[DFT (PBEsol)] VRh2Pt (100) surface (Ama2), 4.3 Å thick: density of states within about 0.2 eV of the Fermi level = 1.423 states/eV per atom
[HSE06+D3] La2GeI2 (R-3m), two-dimensional structure, 2-layer stack: computed smallest direct gap = 0.830 eV, hole mass (harmonic mean over directions) = 0.608 m_e